[HSE06] Tl2Ca3C4N8 (C2/m): calculated band gap Eg = 2.72 eV
[r2SCAN+rVV10] AgK2P (Cmcm): calculated band gap Eg = 1.44 eV